Calculated properties

Task: estimate the RPBE//rev-vdW-DF2 result for Mo(C2H4)I3* dissociation into MoI3* and C2H4* on Mo(110) (remark: the barrier may be far too high, as the path may not begin at the reactant's lowest pose; only an estimate, as no saddle converged).
Answer: activation energy from the adsorbed reactant 0.53 eV

Q: What does r²SCAN-D4//ωB97X-D3(BJ) give for the gas-phase dissociative ionization e⁻ + RhCp(CO)(CNMe) → RhCp(CNMe) + CO⁺ + 2 e⁻ (CNMe: methyl isocyanide) (remark: not checked against measurements; a ground state's spin is unsure)?
A: The thermodynamic energy threshold E_thr at 0 K is 16.49 eV.

Q: What does HSE06 on r²SCAN geometries (VASP) give for Te on As's site at the intrinsic stacking fault on (111) in InAs in F-43m (charge +1, relative to its site in the bulk on the polar fault's lower-energy side) (remark: not checked against measurements; uncertain by about 0.005 eV from the potential step across the fault)?
A: The segregation energy E_seg (negative if favourable) in locally hexagonal stacking, 0.4 Å from the fault centre on the anion-face side is 0.000 eV and the relative energy of the site with local hexagonal stacking 3.1 Å from the fault midplane on the cation-face side is -0.009 eV.

Task: estimate the ωB97M-V//ωB97X-D3(BJ) result for the gas-phase dissociation Si3Cl8⁻ → SiCl3SiCl2SiCl2 + Cl⁻ (parent molecule: octachlorotrisilane) (remark: not checked against measurements).
Answer: 0 K dissociation energy 2.60 eV

Task: estimate the r²SCAN result for TaSi2 in P6222 (remark: not checked against measurements).
Answer: Schottky defect formation energy per formula unit, non-interacting defects 6.00 eV, exchange antisite (AB + BA) formation energy, defects far apart 6.79 eV, formation energy of an Ta Frenkel pair (isolated vacancy and interstitial) 8.93 eV and formation energy of an Si Frenkel pair (isolated vacancy and interstitial) 6.09 eV

Task: estimate the transition-state theory on r²SCAN+rVV10 result for MoCl5 adsorbed on a full inhibitor layer of ethanethiol (bound by EtSH → C2H5S* + ½ H2; 6.1 per nm²), less one molecule per cell, on clean tungsten (110) surface (surface cell area 1.48 nm², p = 10 Pa) (remark: not checked against measurements; the inhibitors move aside, over an unknown barrier; with estimated vibrations).
Answer: common logarithm of the fraction of sites occupied by the intact molecule at equilibrium at 400 °C, disregarding reactions 0.0

Task: estimate the LC-ωPBE-D3(BJ)/SMD//B3LYP-D4 with no outer waters result for the aqueous half-reaction [MoOF4(OH)]⁻ + H⁺ + e⁻ ⇌ [MoOF4(H2O)]⁻ (remark: the same calculation in ωB97M-V/SMD missed its lab check; the method's mean absolute error on like measurements is 0.44 V).
Answer: E⁰ vs. standard hydrogen electrode 1.06 V

Q: What does harmonic transition-state theory on rev-vdW-DF2 give for the reaction Al(CH3CH(CH2)CH3)(CH3CH(CH3)O)* → Al(CH3CH(CH2)CH3)* + CH3CH(CH3)O* on Al-terminated Al3Ti(110) (remark: this method missed its lab check on barriers; the saddle has no imaginary mode on a rigid slab)?
A: The log10 of the forward rate constant in s⁻¹ at 200 °C is 4.6, the log10 of the forward rate constant in s⁻¹ at 300 °C is 5.9, the log10 of the forward rate constant in s⁻¹ at 400 °C is 6.9 and the log10 of the reverse rate constant in s⁻¹ at 300 °C, per site at unit coverages is 8.9.

Task: estimate the r²SCAN+rVV10 result for zinc blende GaN with Zn on 12.5% of the cation sites and Hf on 12.5% of the cation sites (stress-free, one quasi-random Ga36Zn6Hf6N48 cell) (remark: not checked against measurements).
Answer: total energy relative to the wurtzite structure 2.0 meV per formula unit

Q: What does r²SCAN with HSE06 band edges give for the point defect N(i) in α-tellurium dioxide (remark: a lower state may be missing)?
A: The zero-phonon line for electron capture in charge state +3 is 2.34 eV, the Franck–Condon relaxation energy on electron trapping by the +3 charge state is 1.24 eV, the mean phonon energy of the q → q − 1 electron-capture transition with q = +3 is 92 meV, the classical energy barrier to non-radiative electron capture by the defect in charge state +3 is 0.24 eV and the emission FWHM at room temperature for electron capture in charge state +3 is 0.82 eV.

Task: estimate the LAK on r²SCAN geometries result for an In atom (bonded to 6 O; 2.68 Å from the defect) at interstitial H (charge -1; as a hydroxyl; nearest metals Ga at 2.5 Å, Ga at 2.7 Å, In at 2.7 Å, Zn at 2.7 Å and Ga at 2.8 Å) in amorphous-phase InGaZnO4 (remark: such values missed their lab check, which had only other elements; a learned potential made the glass; it may ionize in a larger cell; metals trap two of the electrons, and in HSE06 such forms are almost never as stable as charge +1; includes a lasting rearrangement of the glass).
Answer: indium-115 quadrupolar coupling C_Q 140 MHz

Task: estimate the ωB97X-D3(BJ) result for gaseous GeOCl⁺ (singlet, cation of: chlorooxogermanium).
Answer: harmonic normal-mode frequency no. 1 of 4 counted from the lowest 159 1/cm, harmonic normal-mode frequency no. 2 of 4 counted from the lowest 160 1/cm, harmonic normal-mode frequency no. 3 of 4 counted from the lowest 528 1/cm and harmonic normal-mode frequency no. 4 of 4 counted from the lowest 1086 1/cm

Q: What does transition-state theory on rev-vdW-DF2//r²SCAN+rVV10 give for (dimethylamino)trimethylsilane adsorbed on a-HfO2 (F coverage: 6.7 nm⁻²) (surface cell area 1.19 nm², p = 10 Pa) (remark: not checked against measurements; one patch of a glass that a learned potential made; the slab has a lower form)?
A: The common logarithm of the fraction of sites occupied by the intact molecule at equilibrium at 250 °C, disregarding reactions is -4.1.

Q: What does PBE0-D3(BJ) give for gaseous Te(OMe)2?
A: The magnitude of the dipole moment is 0.07 D, the E_HOMO is -6.07 eV, the calculated HOMO-LUMO energy gap is 4.54 eV, the ZPE correction to the electronic energy is 218.9 kJ/mol, the absolute entropy at 298 K (standard state) is 367 J/(mol K) and the strongest infrared absorption peak, harmonic wavenumber is 1065 1/cm.

Task: estimate the DD-PBE0 on r²SCAN+rVV10 geometries result for perovskite-type SrTiO3 co-doped on the Ti sublattice with 1 Sc and 1 Nb per 4 formula units (stress-free P1 structure, lowest-energy arrangement identified) (remark: not checked against measurements).
Answer: calculated E_gap 3.89 eV

Q: What does B2GP-PLYP-D3(BJ)//ωB97X-D3(BJ) give for gaseous Si5H12 (name: neopentasilane) (remark: not checked against measurements)?
A: The adiabatic EA is 0.09 eV and the vertical detachment energy (VDE) of the anion is 1.35 eV.

Task: estimate the ωB97X-D3(BJ) result for gaseous BF3(py)⁻ (doublet, anion of: trifluoro(pyridine)boron).
Answer: distance from central B to ligand F 1.410 Å, B–N distance 1.556 Å, minimum F-B-F angle 109 °, largest ∠F–B–F 111 °, F-B-N bond angle (min.) 109 ° and largest ∠F–B–N 110 °

Task: estimate the r²SCAN result for interstitial H in a non-crystalline In-Ga-Zn mixed oxide (In:Ga:Zn = 1:1:2 by moles of metal) (one H–Zn bond (1.70 Å) and one H–Ga bond (1.96 Å), first O neighbour of H at 2.15 Å, defect in the 0 charge state) (remark: a learned potential made the glass).
Answer: net atomic charge of H from Bader analysis -0.20 e

Task: estimate the DD-PBE0 on HSE06 geometries result for the point defect C(i) in silicon (charge +1, spin 1/2, about C2v symmetry, nucleus: Si with 1 C at 1.77 Å and 2 Si at 2.29 Å, 1.77 Å from the atom with the most spin) (remark: the isotropic part lacks core polarization).
Answer: ²⁹Si a_iso 28.1 MHz and A_dip(²⁹Si) (A∥ = A_iso + 2A_dip) 0.09 MHz

Q: What does r²SCAN give for the F(i)–H(i) complex in cubic calcium fluoride in Fm-3m (q = 0)?
A: The Bader charge on a single F atom at 0.5 Å from the defect centre is -0.82 e, the Bader charge on a single F atom at 1.8 Å from the defect centre is -0.82 e, the average Bader charge of 3 F atoms 2.3 Å from the defect center is -0.84 e, the average Bader charge of 3 Ca atoms 2.6 Å from the defect center is 1.69 e, the average Bader charge of 3 F atoms 2.7 Å from the defect center is -0.84 e and the Bader charge on a single F atom at 2.9 Å from the defect centre is -0.84 e.

Q: What does rev-vdW-DF2 give for surface decomposition of CH3CCHC(CH3)O* to CH3CCHCCH3* + O* on the Al termination of θ-CuAl2(001) (remark: this method missed its lab check)?
A: The activation energy from the adsorbed reactant is 0.32 eV.

Task: estimate the r²SCAN + transition-state theory with r²SCAN vibrations result for tetragonal Os2Al3 in I4/mmm (0.2 atomic percent excess aluminum) (remark: this method missed its lab check on diffusion in compounds; uses lower magnetic states in which it wasn't relaxed; a lower path may exist).
Answer: activation energy for net-transport (non-tracer) diffusion of Al in the basal plane at 300 °C 3.03 eV, log10[D_Al (cm² s⁻¹)] for net mass transport, not tracer diffusion, at 100 °C, ⊥ c -47.8, log10[D_Al (cm² s⁻¹)] for net mass transport, not tracer diffusion, at 300 °C, ⊥ c -33.5, log10[D_Al (cm² s⁻¹)] for net mass transport, not tracer diffusion, at 400 °C, ⊥ c -29.6, D0,⟂c(Al), net-transport diffusion coefficient, not tracer 1e-07 cm²/s and activation volume of the non-tracer, net-transport diffusivity of Al within the ab plane 0.75 atomic volumes

Q: What does GGA-PBEsol give for TiO2 (anatase, 8 f.u.) with Ti partially replaced by 1 La and 1 V (lowest-energy configuration in the search, zero-stress geometry, symmetry P1, a ≤ b along the parent anatase axes, single-domain crystal at constant strain, 0 K) (remark: the same calculation in r2SCAN+rVV10 missed its lab check; a very soft mode makes the permittivity uncertain along one axis; functionals disagree over twofold along one direction; functionals give different space groups; the cell is polar, so this may be a frozen ferroelectric's response)?
A: The smallest eigenvalue of the static dielectric tensor is 22.3, the middle principal value of the diagonalised static permittivity tensor is 36.2 and the static dielectric constant κ along the highest-permittivity principal axis is 321.

Task: estimate the r²SCAN result for interstitial F at the coincidence interface of tetragonal MoSi2(110) with Ti-terminated TiN(111) (most stable interstitial site, one solute atom per 0.71 nm², matched at 4:9 surface cells, rotated by 0.1°, TiN strained by 0.9% and 0.6%) (remark: not checked against measurements; an idealized interface, with no sites tried inside the TiN).
Answer: segregation energy relative to an interstitial site in bulk MoSi2 (negative = favourable) -4.29 eV